Computed values

bilayer of a-HfO2 on top of a-SiO2, Hf atom (bonded to 1 H at 1.96 Å and 6 O at 2.00 to 2.42 Å; bonded to the added H; 0.4 Å into the amorphous HfO2 from the interface) at interstitial H (charge -1; 0.9 Å into the amorphous SiO2 from the interface) in a stack / r²SCAN ΔSCF on HSE06 geometries (remark: atoms' shifts narrowly missed their lab check; one small model of the interface; the frozen core made Hf's shifts 21% too large in test molecules; not converged with the cell's size) / Hf 4f chemical shift relative to the same atom in the absence of the defect: -0.45 eV
gas-phase dissociative ionization e⁻ + LaH(NHMe)2 → La(NHMe)2⁺ (rearranged) + H + 2 e⁻ / B2GP-PLYP-D3(BJ)//ωB97X-D3(BJ) (remark: not checked against measurements) / 0 K thermochemical threshold energy: 7.46 eV
W(110), with half a layer of O in threefold hollows (2×1), band of the symmetric W-O stretch of O bonded to three W (8 modes per cell), 1.1 nm² cell / r²SCAN+rVV10 (remark: such values missed their lab check in r2SCAN+rVV10) / intensity-weighted ⟨ν̃_harm⟩: 596 1/cm
gas-phase reaction TiI4 + H2S → TiI3(SH) + HI / transition-state theory on ωB97M(2)//PBE0-D3(BJ) (remark: not checked against measurements; the barrier from the reactants' complex may be much higher) / base-10 logarithm of the per-molecule reaction rate in s⁻¹ at 200 °C and p(co-reactant) = 100 Pa: -7.7 / base-10 logarithm of the per-molecule reaction rate in s⁻¹ at 300 °C and p(co-reactant) = 100 Pa: -5.7 / base-10 logarithm of the per-molecule reaction rate in s⁻¹ at 400 °C and p(co-reactant) = 100 Pa: -4.3